Within DFT-PBEsol, orthorhombic PtSi in Pnma is found to have a DOS near EF (about ±0.4 eV) of 0.245 states/eV per atom.
Within DFT-PBE, A15 Ti3Ir (remark: doubtful: the average over energy may be far from the value at the Fermi level itself, and can even change the other way) is found to have a DOS near EF (about ±0.4 eV) of 1.329 states/eV per atom.
NiFe in R-3m was studied in DFT-PBEsol, where its DOS near EF (about ±0.4 eV) equals 1.088 states/eV per atom, its spin polarisation in the vicinity of the Fermi level equals -35.90 % and its largest local spin magnetic moment μ_spin equals 2.415 μ_B. Experimentally, Fe0.5Ni0.5 (alloy, Fm-3m) has an ordered moment of 2.6 μB (for Fe, neutron diffraction and magnetometry).
Within DFT-r2SCAN, a substitutional titanium impurity at the niobium site (next to 3 C and 3 N) in Nb5C2N3 in P-6m2 (x_Ti = 20%) is found to have a DOS near EF (about ±0.4 eV) of 0.433 states/eV per atom, a spin polarisation in the vicinity of the Fermi level of 10.52 %, a total spin moment per cell of 0.510 μ_B and a largest local spin magnetic moment μ_spin of 0.221 μ_B.
Within LAK, Ag2Cu2Al in I4mm is found to have a DOS near EF (about ±0.4 eV) of 0.251 states/eV per atom.
Within DFT-PBE, a neutral nickel monovacancy in shandite-type Ni3In2S2 (28 atoms per supercell) is found to have a DOS near EF (about ±0.4 eV) of 0.469 states/eV per atom.
A substitutional tungsten impurity at the niobium site in TaNb2C3 in P-3m1 (1 in every 8 substituted) was studied in DFT-PBEsol, where its DOS near EF (about ±0.4 eV) equals 0.338 states/eV per atom.
Within DFT-PBE, a substitutional bismuth impurity at the molybdenum site (site 1 of 2) in VMo2NbO8 in Pmmm (x_Bi = 25%) is found to have a DOS near EF (about ±0.4 eV) of 0.545 states/eV per atom, a spin polarisation in the vicinity of the Fermi level of 35.41 % and a largest local spin magnetic moment μ_spin of 1.142 μ_B.
Within LAK, TiSi in Cmmm is found to have a DOS near EF (about ±0.4 eV) of 0.532 states/eV per atom.
A neutral palladium monovacancy (site 2 of 3) in Y3Pd4 in R-3 (28 atoms per supercell) was studied in DFT-PBEsol, where its DOS near EF (about ±0.4 eV) equals 0.568 states/eV per atom.
In2AlN2P in P3m1 was studied in DFT (LDA), where its DOS near EF (about ±0.4 eV) equals 0.069 states/eV per atom.
A substitutional tantalum impurity at the hafnium site in Hf2TiN3 in Immm (x_Ta = 25%) was studied in DFT-PBEsol, where its DOS near EF (about ±0.4 eV) equals 0.385 states/eV per atom.
Within rev-vdW-DF2, Hf2ZrSe4Te2 in C2/m is found to have a DOS near EF (about ±0.4 eV) of 0.171 states/eV per atom.
A substitutional silver impurity at the iridium site (next to 3 Ni, 1 Ru and 6 Si) in RuIr3Ni2Si3 in P3m1 (1 in every 12 substituted) was studied in DFT-r2SCAN, where its DOS near EF (about ±0.4 eV) equals 0.653 states/eV per atom.
A neutral oxygen monovacancy (next to 4 Mg and 2 Mn) in LiMg6MnO8 in P4/mmm (32 atoms per supercell) was studied in DFT-r2SCAN, where its DOS near EF (about ±0.4 eV) equals 0.025 states/eV per atom, its spin polarisation in the vicinity of the Fermi level equals 97.76 %, its total spin moment per cell equals 8 μ_B and its largest local spin magnetic moment μ_spin equals 3.405 μ_B.
Within DFT-PBEsol, ThPt3 in P63/mmc is found to have a DOS near EF (about ±0.4 eV) of 0.276 states/eV per atom, a GH of 49.78 GPa, a VRH Young's modulus of 137.9 GPa, a stiffness matrix element C11 of 302.7 GPa, a stiffness matrix element C12 of 148.4 GPa and a stiffness matrix element C13 of 153.6 GPa.